Substitutional Se on the Hg site in stannite Cu2HgGeS4 (space group I-42m) (1 in 4) was studied in r2SCAN meta-GGA, where its unit cell dimension a equals 5.566 Å, its c-axis lattice parameter equals 10.35 Å, its average of the 4 shortest interatomic distances from the doping site equals 2.695 Å and its ΔV/V (per-atom volumes) equals 0.726 %.

SrNi2Si2N (space group I4/mmm) was studied in DFT (PBEsol), where its lowest zone-center optical phonon frequency (negative if imaginary) equals 132.7 cm^-1.

The (100) surface of BaSF (space group C2/m) (5.9 Å film) was studied in r2SCAN meta-GGA, where its surface energy σ equals 0.7 J/m2.

La2Rh2Bi (space group P4/mbm) was studied in PET-OMAD-S (machine-learned potential) (remark: without LO-TO splitting), where its top zone-centre optical mode equals 140 cm^-1.

Within rVV10, a neutral vacancy on the Cl sublattice in ScHCl (space group R-3m) (24-atom cell, from the pure elements) is found to have a formation energy E_f of 4.4 eV.

A neutral vacancy on the Nb sublattice in Nb2WS5Se (space group Cm) (36-atom cell) was studied in r²SCAN+D3(BJ), where its density of states N(E) averaged over approximately E_F ± 0.4 eV equals 0.527 states/eV per atom.

Within r²SCAN+D3(BJ)-ATM, a neutral Cu-on-Ga antisite (3-fold site) in Zr2Cu2Ga3 (space group P21/m) (28-atom cell) is found to have a density of states N(E) averaged over approximately E_F ± 0.4 eV of 0.471 states/eV per atom.

BaRa3F8 (space group Pm-3m) was studied in r2SCAN meta-GGA, where its compression modulus equals 57 GPa.

CaWO4 (space group I41/a) was studied in HSE12, where its computed largest energy gap near the Fermi level equals 6.053 eV and its computed energy of the lowest unoccupied state relative to the highest occupied state equals 6.053 eV.

Co5Cu3Al2 (space group Pm) was studied in EAM (force field), where its volume equals 12 Å³ per atom.

Within r2SCAN meta-GGA, a neutral Bi vacancy in Sc5Si2Bi (space group Fmmm) (32-atom cell) is found to have a density of states N(E) averaged over approximately E_F ± 0.4 eV of 1.134 states/eV per atom.

A neutral Ni-on-Co antisite (next to 4 Ni and 8 Pt) in Co3Pt4Ni (space group I4/mmm) (32-atom cell) was studied in DFT (PBEsol), where its density of states N(E) averaged over approximately E_F ± 0.4 eV equals 1.221 states/eV per atom, its spin polarization near the Fermi level equals -45.38 %, its total spin moment m_s of the cell equals 30.2 μB and its maximum atom-resolved spin moment equals 1.919 μB.

Within HSE12, the (110) surface of ScCuSnS3 (space group Cmc21) (7.2 Å film) is found to have a computed minimum direct energy gap of 2.550 eV.

V6CrOs5 (space group Immm) was studied in r²SCAN+rVV10, where its enthalpy of formation equals -0.3 eV per atom.

Cd substituting for Al in β1-Cu3Al (space group Fm-3m) (25% Cd) was studied in vdW-DF-C09 (remark: doubtful: the k-mesh, or the interpolation on it, may be too coarse), where its density of states N(E) averaged over approximately E_F ± 0.4 eV equals 0.292 states/eV per atom.

C substituting for S (3-fold site) in chalcostibite CuSbS2 (space group Pnma) (6.25% C) was studied in r²SCAN+SOC, where its computed energy of the lowest unoccupied state relative to the highest occupied state equals 0.000 eV.

Within r²SCAN+SOC, a neutral vacancy on the Te sublattice (site 3 of 3) in a sheet of Ta2Te3 (30-atom cell) is found to have a density of states N(E) averaged over approximately E_F ± 0.4 eV of 0.373 states/eV per atom.

Within HISS, substitutional Zr on the Ta site in K3ScTa2O9 (space group P-3m1) (1 in 6) is found to have a density of states N(E) averaged over approximately E_F ± 0.4 eV of 0.480 states/eV per atom.

Within MACE-MPA-0 (machine-learned potential), Ba2Sr2O3 (space group Cmm2) is found to have a compression modulus of 26 GPa.

MgTe (space group R-3m) was studied in r²SCAN+D3(BJ)+SOC, where its computed largest energy gap near the Fermi level equals 2.369 eV and its computed energy of the lowest unoccupied state relative to the highest occupied state equals 2.369 eV. Experiment gives MgTe (phase not stated) a band gap of 3.6 eV.

Substitutional Cd on the Al site (4-fold site) in θ-Al2O3 (1 in 16) was studied in DFT (PBEsol) (remark: doubtful: the cell isn't fully relaxed), where its total spin moment m_s of the cell equals 1 μB and its maximum atom-resolved spin moment equals 0.157 μB.

ordered In0.6Al0.3Ga0.1P0.2As0.8 (space group C2) was studied in r2SCAN meta-GGA, where its electron band mass equals 0.07 m₀.

A (10-10)-oriented surface of HfMoAs (space group P-62m) (18.3 Å film) was studied in r²SCAN+SOC, where its density of states N(E) averaged over approximately E_F ± 0.2 eV equals 0.480 states/eV per atom.

Within r²SCAN+rVV10, the (010) surface of Ca2NiWO6 (space group P21/c) (8.3 Å film) is found to have a net magnetic moment μ of 0.2 μ_B/atom.

Substitutional Be on the Sn site in L12 Pt3Sn (1 in 8) was studied in MACE-MPA-0 (machine-learned potential), where its substitution energy equals 0.6 eV.

Substitutional Mo on the Cr site in TaCr2 (space group Fd-3m) (1 in 16) was studied in rMS-RPBEl, where its density of states N(E) averaged over approximately E_F ± 0.4 eV equals 0.985 states/eV per atom.

A neutral vacancy on the Ti sublattice (site 4 of 4) in Ti9ZnIn2 (space group P4/mmm) (24-atom cell) was studied in r²SCAN+SOC, where its density of states N(E) averaged over approximately E_F ± 0.4 eV equals 1.248 states/eV per atom.

Substitutional Ag on the Cu site in 2H-YCuO2 (1 in 8) was studied in r2SCAN meta-GGA, where its substitution energy equals 0.6 eV.

Within DFT (PBEsol), a neutral Nb interstitial in CaNb3O8 (space group Cm) (36-atom cell) is found to have a density of states N(E) averaged over approximately E_F ± 0.4 eV of 0.382 states/eV per atom.

Within MACE-MPA-0 (machine-learned potential), Ag2Au6Ga2Sb (space group Cm) is found to have a S-wave velocity of the polycrystalline material of 0.868 km/s and a Debye temperature from elastic constants of 110.8 K.

Within TM, Ca2NiTe4O10Cl2 (space group P-1) is found to have a maximum atom-resolved spin moment of 1.595 μB.

Neutral interstitial Se in ordered MgSe0.5Te0.5 (space group R3m) (52-atom cell) was studied in r2SCAN meta-GGA, where its computed largest energy gap near the Fermi level equals 2.451 eV and its computed energy of the lowest unoccupied state relative to the highest occupied state equals 2.451 eV.